DFT results

| Crystal | Theory | Remark | Diffusion barrier of the Cl_RhV_Rh pair along [1̄11] [eV] | Diffusion barrier of the Cl_RhV_Rh pair along [14̄5] [eV] | Diffusion barrier of the Cl interstitial or interstitialcy along [1̄11] [eV] | Diffusion barrier of the Cl interstitial or interstitialcy along [14̄5] [eV] |
|---|---|---|---|---|---|---|
| Cl diffusion along the Σ7 (321)[-111] symmetric tilt grain boundary in fcc Rh | r2SCAN meta-GGA | this method missed its lab check | 1.59 | 1.73 | 0.94 | 0.94 |